Crystal  Symmetry  Case  Method  Result
tetragonal MgIrSn  P4/nmm  -  hybrid DFT (HSE06)  theoretical band gap 0.0 eV
NbNi6In  P4/mmm  -  PBEsol+DMFT  highest long-lived on-site d-electron moment in the paramagnetic (PM) phase 0.060 μB; largest equal-time local magnetic moment of any d shell 1.733 μB; quasiparticle mass renormalization 1.302
orthorhombic HfWSi  Pnma  Al replacing Si, 1 out of 8  hybrid DFT (HSE06)  substitutional energy 1.1 eV
cubic TiCu2Al  Fm-3m  Au replacing Al, 1 out of 8  DFT (r2SCAN)  a-axis length 5.988 Å; mean distance between the dopant and its 8 nearest neighbours 2.661 Å; atomic volume change ΔΩ/Ω0 0.394 %